Relaxed structures from a DFT study of the gas-phase ligand exchange Ti(CH3)Cl3 + Zn(C2H5)2 → Ti(C2H5)(CH3)Cl2 + Zn(C2H5)Cl

They can include metastable forms and fragments. Learned potentials proposed many of the starting structures.

The products' complex (5 C, 3 Cl, 13 H, 1 Ti and 1 Zn atoms, singlet), relaxed in ωB97X-D3(BJ):
23
pbc="F F F"
Ti 0.211 1.106 1.587
C -1.228 0.657 2.959
H -1.251 -0.44 3.078
H -2.196 0.989 2.547
H -1.034 1.141 3.926
Cl 1.641 2.118 2.947
Cl -1.14 -0.163 -0.07
Cl 1.957 -0.463 0.931
Zn 0.611 -1.586 -0.563
C -0.285 2.785 0.542
H -0.247 3.642 1.231
H -1.305 2.683 0.14
C 0.776 2.87 -0.556
H 1.794 2.911 -0.134
H 0.726 2.007 -1.24
H 0.645 3.775 -1.173
C 0.777 -3.099 -1.791
H 1.155 -3.964 -1.219
H 1.568 -2.859 -2.522
C -0.531 -3.456 -2.511
H -1.328 -3.731 -1.801
H -0.401 -4.31 -3.199
H -0.914 -2.613 -3.109
